Simulation summary

P-6m2 InSe(0001) on P6/mmm Li3N(10-10); r²SCAN+rVV10 with HSE06 band edges; valence band lineup (InSe measured from Li3N): -0.764 eV; conduction band lineup (InSe measured from Li3N): -1.67 eV